[r2SCAN+rVV10] amorphous organosilicate dielectric (SiCOH) averaging 0.67 methyl groups per silicon atom (simulated as Si27C18O45H54), reaction Si-CH3 + NH3 → Si-NH2 + CH4 of one molecule with one Si-CH3 bond, at one 1.83 Å bond picked for a low product, with the attacked Si bonded to 3 O and 1 C, and the leaving C to 3 H and 1 Si at angles of 110°, 111° and 113° to the bond, at the transition state (remark: the glass is a bond-switching model): Bader charge on the attacked Si atom = 3.18 e, net atomic charge of the leaving C from Bader analysis = -0.55 e, Bader effective charge of the N atom originating from the molecule = -1.52 e, net Bader charge on the transferring H = 0.44 e
[r2SCAN+rVV10] hydrogenated amorphous silicon carbonitride (a-SiCN:H, 39 at.% H, Si36N22C28H54 cell), reaction Si-N + H2S → Si-SH + H-N of one molecule with one Si-N bond, at one 1.71 Å bond picked for a low transition state, with the attacked Si bonded to 4 N, and the leaving N to 1 H and 2 Si at angles of 112° and 127° to the bond, before the molecule comes (remark: the glass is a bond-switching model): Bader charge on the attacked Si atom = 3.08 e, net atomic charge of the leaving N from Bader analysis = -2.01 e